DFT results

When potassium yttrium gallium antimonide (KYGa2Sb2) [Pmm2] (external pressure of 1.5 GPa) is calculated with PBE, the longest distance from Ga to its first shell of neighbours is 2.753 Å and the change in volume is -5.467 %.

When ordered In0.4Ga0.6As [Imm2] (-2.4% (001) biaxial strain) is calculated with r²SCAN, the longest distance from Ga to its first shell of neighbours is 2.462 Å and the strain normal to the (001) plane is 2.203 %.

When ordered InAl0.5Ga0.5O3 [Cm] (+1.6% (001) biaxial strain) is calculated with PBEsol, the longest distance from Ga to its first shell of neighbours is 1.916 Å and the strain normal to the (001) plane is -0.515 %.

We ran PBEsol on ordered In0.5Ga0.5AlO3 [Cm] (-3% (010) biaxial strain) and found that its longest distance from Ga to its first shell of neighbours is 1.843 Å and its strain normal to the (010) plane is 2.022 %.

When GaIn2Te2S2 [Pm] (+3% [100] uniaxial strain) is calculated with PBE+D3(BJ), the longest distance from Ga to its first shell of neighbours is 3.130 Å and the mean transverse strain is -0.768 %.

When ordered Ga1.5Al0.5O3 [Cm] (-2.4% (100) biaxial strain) is calculated with PBE, the longest distance from Ga to its first shell of neighbours is 2.124 Å and the strain normal to the (100) plane is 2.885 %.

We ran PBEsol on ordered In0.625Ga0.375 [Pmmm] and found that its longest distance from Ga to its first shell of neighbours is 3.459 Å.

When indium gallium aluminum nitride (In2Ga3AlN6) [Cm] (-3% (001) biaxial strain) is calculated with PBEsol, the longest distance from Ga to its first shell of neighbours is 1.978 Å and the strain normal to the (001) plane is 2.375 %.

When ordered In0.5Ga0.5N [Pmn21] (-2% (001) biaxial strain) is calculated with PBE, the longest distance from Ga to its first shell of neighbours is 2.010 Å and the strain normal to the (001) plane is 1.252 %.

We ran PBE on Ga3As2Sb [Cm] (+0.8% [001] uniaxial strain) and found that its longest distance from Ga to its first shell of neighbours is 2.672 Å and its mean transverse strain is -0.180 %.

When Ga3AlAs4 [Pm] (+2% biaxial strain in the (001) plane) is calculated with PBEsol, the longest distance from Ga to its first shell of neighbours is 2.497 Å and the strain normal to the (001) plane is -0.838 %.

When ordered Ga0.125Al0.875P [Pm] (+2% [010] uniaxial strain) is calculated with r²SCAN, the longest distance from Ga to its first shell of neighbours is 2.385 Å and the mean transverse strain is -0.489 %.

When Ga2In4P3Sb3 [Cm] (+1.6% (001) biaxial strain) is calculated with PBEsol, the longest distance from Ga to its first shell of neighbours is 2.680 Å and the strain normal to the (001) plane is -1.378 %.

When gallium aluminum nitride (GaAl2N3) [Immm] (-2% (001) biaxial strain) is calculated with PBE, the longest distance from Ga to its first shell of neighbours is 2.100 Å and the strain normal to the (001) plane is 0.741 %.

When gallium aluminum oxide (GaAlO3) [Cm] (+3% (100) biaxial strain) is calculated with PBEsol, the longest distance from Ga to its first shell of neighbours is 2.092 Å and the strain normal to the (100) plane is -3.517 %.

We ran PBE on Al3Ga3N5As [Cm] (-1% (010) biaxial strain) and found that its longest distance from Ga to its first shell of neighbours is 2.044 Å and its strain normal to the (010) plane is 0.776 %.

We ran PBE on gallium aluminum phosphide (GaAl2P3) [Cm] (+1.5% [001] uniaxial strain) and found that its longest distance from Ga to its first shell of neighbours is 2.416 Å and its mean transverse strain is -0.265 %.

We ran PBEsol on AlGa5P3As3 [Cm] (+1% [100] uniaxial strain) and found that its longest distance from Ga to its first shell of neighbours is 2.454 Å and its mean transverse strain is -0.296 %.

We ran PBEsol on Ga4As3P [Cm] (-3% biaxial strain in the (001) plane) and found that its longest distance from Ga to its first shell of neighbours is 2.439 Å and its strain normal to the (001) plane is 2.162 %.

When Ga2SiO5 [Pnma] is calculated with PBE, the longest distance from Ga to its first shell of neighbours is 2.090 Å.

We ran r²SCAN on ScGaGeSiO7 [P1] and found that its longest distance from Ga to its first shell of neighbours is 2.020 Å.

We ran PBEsol on Cd5Ga3 intermetallic [Pmmm] and found that its longest distance from Ga to its first shell of neighbours is 3.336 Å.

We ran PBEsol on ordered In0.4Ga0.6P0.4As0.6 [Imm2] (-3% [001] uniaxial strain) and found that its longest distance from Ga to its first shell of neighbours is 2.457 Å and its mean transverse strain is 1.037 %.

When ordered Sc0.25Ga0.25Al0.5N [Cm] (+2.4% (010) biaxial strain) is calculated with PBE, the longest distance from Ga to its first shell of neighbours is 2.079 Å and the strain normal to the (010) plane is -1.448 %.